Calculated properties

According to r2SCAN, a (100)-oriented surface of Mg2AgAlSe4 [I-42m, #121] (14.9 Å film) has a CBM depth below vacuum of 4.61 eV.
According to WC, a (010)-oriented surface of ZnWO4 [P21/c, #14] (7.0 Å film) has a CBM depth below vacuum of 5.07 eV.
At the HSEsol level, a (001)-oriented surface of CaLaCuTe3 [P21/m, #11] (9.6 Å film) shows a CBM depth below vacuum of 3.70 eV.
According to HSE06, a (010)-oriented surface of CaMnF6 [C2/m, #12] (8.6 Å film) has a CBM depth below vacuum of 5.94 eV.
At the LDA level, a sheet of Pt4S3Se5 [Pm] (1 layer) (remark: doubtful) shows a CBM depth below vacuum of 4.57 eV.
According to r2SCAN, a (001)-oriented surface of Cd3O2Cl2 [P21/c, #14] (6.0 Å film) has a CBM depth below vacuum of 4.67 eV.
According to GAM, a (001)-oriented surface of LaCrS3 [Pnma, #62] (19.4 Å film) has a CBM depth below vacuum of 4.21 eV.
At the LAK level, the (110) surface of NbN [I41md] (5.1 Å film) shows a CBM depth below vacuum of 2.75 eV.
At the r2SCAN level, a (11-20)-oriented surface of ordered Sr0.5Ca0.5CuP [P-3m1, #164] (8.0 Å film) shows a CBM depth below vacuum of 2.50 eV.
At the r2SCAN+D3(BJ) level, the (010) surface of Sc2TiO5 [Cmcm] (10.2 Å film) shows a CBM depth below vacuum of 3.52 eV.
At the r2SCAN+D3(BJ) level, a nanosheet of ZrBrCl [R3m, #160] (2 layers) (remark: doubtful) shows a CBM depth below vacuum of 3.43 eV.
According to HISS, the (10-11) surface of InCrO3 [R-3] (8.6 Å film) has a CBM depth below vacuum of 3.97 eV.
At the HISS level, a (11-20)-oriented surface of CsRhSe2 [P-3m1, #164] (11.6 Å film) shows a CBM depth below vacuum of 2.21 eV.
At the HSE06 level, the (100) surface of CsHO [Pnma] (8.8 Å film) shows a CBM depth below vacuum of 0.63 eV.
According to rSCAN, a nanosheet of ordered GeS0.5Te0.5 [Pmc21, #26] (1 layer) (remark: doubtful) has a CBM depth below vacuum of 3.44 eV.
At the r2SCAN level, a (100)-oriented surface of BaCuBSe3 [C2/m, #12] (15.4 Å film) shows a CBM depth below vacuum of 3.03 eV.
According to r2SCAN+D3(BJ), a nanosheet of InGa2TeSe2 [Cm, #8] (2 layers) (remark: doubtful) has a CBM depth below vacuum of 3.84 eV.
According to mTASK, a (010)-oriented surface of BeZnTe2 [Pmc21, #26] (21.4 Å film) has a CBM depth below vacuum of 2.31 eV.
According to r2SCAN, the (10-10) surface of Ca3N2 [R-3c] (3.5 Å film) has a CBM depth below vacuum of 1.74 eV.
According to LDA, the (010) surface of PbSnS3 [Pnma] (3.9 Å film) has a CBM depth below vacuum of 4.13 eV.
According to AM05, a (11-20)-oriented surface of ordered Cs0.25Rb0.75Au [R-3m, #166] (11.5 Å film) has a CBM depth below vacuum of 2.19 eV.
At the HSE12s level, a (010)-oriented surface of BeZnS2 [Pmn21, #31] (14.5 Å film) shows a CBM depth below vacuum of 2.76 eV.
At the HSE06 level, the (110) surface of LiMgN [F-43m] (8.8 Å film) shows a CBM depth below vacuum of 2.35 eV.
At the TM level, a sheet of Sn2S3Te shows a CBM depth below vacuum of 5.23 eV.